Simulation summary

Task: estimate the HSE06-D3(BJ)//r2SCAN+rVV10 with a ωB97M-V cluster correction result for the etch step (*N)2SiF2 + HF(g) + HF(g) → (*N)SiF3 + *NH + HF(g) (HF breaking the Si-N back bond, with a second HF as the proton's relay; once the site has reacted with 1 HF) on a-Si₃N₄ (NH₂ areal density = 4.3 nm⁻², NH areal density = 4.3 nm⁻²) (at the Si atom initially bonded to two F (1.59, 1.61 Å) and two N (1.73, 1.75 Å), 1.73 Å bond cleaved, 1.16 nm² surface cell) (remark: not checked against measurements; a better way to the gas may need less; its edge-sharing tetrahedra may be unusually reactive; one patch of a glass that a learned potential made; one site of one small amorphous model; the surface is metastable, as it has a lower form).
Answer: E_des of the gaseous product 0.73 eV